First-principles data

At the optB88-vdW level, ScAl2(10-10) (P63/mmc) (13.8 Å thick) (remark: doubtful: it includes the strain energy of another functional's geometry) shows a surface energy γ of 1.4 J/m².
According to DFT-r2SCAN, AuGaS2(010) (Cc) (16.8 Å thick) has a surface energy γ of 0.3 J/m².
According to optB88-vdW, CaZn4Al2(101) (I4/mmm) (8.2 Å thick) (remark: doubtful: it includes the strain energy of another functional's geometry) has a surface energy γ of 0.8 J/m².
According to SevenNet-l3i5 (machine-learned potential), Sc3RuAl3Sn2(10-10) (P-62m) (18.0 Å thick) has a surface energy γ of 0.9 J/m².